Calculated properties

## ordered InP0.4Sb0.6, (010)-oriented slab, about 9 Å thick (on the ordered crystal's own axes), with Ga for the outermost In
HSE06 results
electron work function: 4.64 eV

## PdTeSe (P21/m), (010) surface, 5.9 Å film
HLE17 results
electron work function: 6.16 eV

## La-Pd-In compound La2Pd2In (P4/mbm), (100) surface plane, 7.8 Å film
PBEsol results
electron work function: 2.81 eV

## Ti-Ta-W-Al compound TiTaWAl (F-43m), (110) surface plane, 4.5 Å film
r²SCAN results
electron work function: 4.27 eV

## Ca2Ir2InSn3 (Cm), (010) surface, 10.8 Å film
HSE12s results
electron work function: 4.07 eV

## CaRu4Ge6 (I-42m), (100) surface, 9.7 Å film
r²SCAN results
electron work function: 4.12 eV

## Ba-Rh-Pd-Ga compound BaRhPd2Ga4 (R-3m), (11-20) surface plane, 6.4 Å film
HSE06 results
electron work function: 3.71 eV

## indium tin telluride InSn2Te3 (P-3m1), (11-20) surface plane, 4.4 Å film
MS1 results
electron work function: 4.12 eV

## zirconium silicide Zr8Si (I4/mmm), (001) surface plane, 4.2 Å film
r²SCAN results
electron work function: 3.75 eV

## V-Au compound V6Au, (10-10)-oriented slab, about 10 Å thick ({541} on the underlying cubic axes), with Nb for the outermost V
HSE06 results
electron work function: 4.10 eV

## Sc-Mn-Ga compound Sc6MnGa5 (Immm), (001) surface plane, 20.8 Å film
HISS results
electron work function: 4.05 eV

## Y4InSnC2 (P-6m2), (11-20) surface, 3.6 Å film
r²SCAN results
remark: doubtful
electron work function: 2.35 eV

## Zr-Co-Ga compound Zr2CoGa (P21/m), (100) surface plane, 10.2 Å film
HSE06 results
electron work function: 3.77 eV

## Zr3Fe2Ir (P4/mmm), (110) surface, 6.8 Å film
PBEsol results
electron work function: 4.16 eV

## Ta2BSe2, substitutional Te on the Se site in a sheet, 1 in 14
rVV10 results
remark: doubtful
electron work function: 5.24 eV

## BaMoFeP2 (I-4m2), (100) surface, 7.7 Å film
mTASK results
remark: doubtful
electron work function: 2.88 eV

## Sc4CNO2(100) slab (I4/mmm), 6.7 Å film
vdW-DF-C09 results
remark: doubtful
electron work function: 2.31 eV

## Ag-Sn compound Ag2Sn, (100)-oriented slab, about 7 Å thick
HISS results
electron work function: 4.27 eV

## Nb4SnC2P(11-20) slab (P-6m2), 6.5 Å film
HSE06 results
electron work function: 4.00 eV

## CuSbSe(010) slab (Pnma), 8.2 Å film
r²SCAN results
electron work function: 4.96 eV

## lutetium manganese germanide LuMn2Ge2 (I4/mmm), (100) surface plane, 3.8 Å film
PBEsol+SOC results
electron work function: 4.45 eV

## Ti-Zn compound TiZn6 (R-3m), (0001) surface plane, 6.9 Å film
PBEsol results
electron work function: 4.06 eV

## Ta-V-Ru compound TaV2Ru (F-43m), (110) surface plane, 6.5 Å film
LDA results
electron work function: 4.53 eV

## Hf-Zr-In compound Hf3ZrIn3 (P63/m), (0001) surface plane, 10.0 Å film
r²SCAN results
electron work function: 4.21 eV